DFT results

Compound & Space group & Case & Functional & Remark & net magnetic moment μ [μB/atom] \\
\hline
tetragonal Mn$_2$Co$_4$Ga$_2$C & #139 & (101) face, 16.8 Å slab & PBEsol & - & 0.89 \\
PtNi$_2$ & - & thin film exposing the (010) face, ~11 Å thick & HISS & doubtful: the cells may be in different spin or electronic states, so their differences needn't come from the stated change & 0.82 \\
Mg3HfTiMnN6 & C2 & - & PBEsol+SOC & - & 0.25 \\
trigonal Fe$_2$Co$_2$PtNi & #164 & (11$\bar{2}$0) face, 8.1 Å slab & r²SCAN & - & 1.85 \\
monoclinic MnGeSe$_4$ & #10 & 2D form, N = 2 layers & TASK & - & 0.47 \\
Zr3Mn2Zn & P4/mmm & (110) surface, 4.5 Å film & WC & - & 0.45 \\
double perovskite In$_2$MnNiO$_6$ & - & (010) face, 5.3 Å slab & vdW-DF2 & - & 0.50 \\
Fe3Ir & Pmmn & (100) surface, 6.0 Å film & PBEsol & doubtful & 0.51 \\
orthorhombic Y$_2$MnFe$_3$Ge$_4$ & #21 & - & r²SCAN & - & 1.00 \\
monoclinic MnAlB & #12 & (010) face, 4.4 Å slab & r²SCAN & - & 0.75 \\
monoclinic CsMoO$_3$ & #11 & (110) face, 8.0 Å slab & PBEsol & - & 0.20 \\
spinel MnO$_2$ & - & (001) face, 4.0 Å slab & HSE06 & not the ground state & 1.00 \\
EuVO4 & - & (001) film, about 11 Å thick & PBEsol & - & 1.00 \\
tetragonal Sr$_2$VInAl$_2$S$_8$ & #111 & - & HISS & - & 0.14 \\
Zr2ScIr6Co3 & C2/m & - & r²SCAN & - & 0.60 \\
rhombohedral Fe$_3$GaAl & #166 & (10$\bar{1}$1) face, 4.2 Å slab & PBEsol & - & 1.24 \\